DFT results

- rhombohedral PtS$_{7}$SeSn$_{3}$ [R3m, rhombohedral], uniaxial strain ∥ [0001]: +0.5%: PET-OMAD-S (machine-learned potential) volume 22.9 Å^3/atom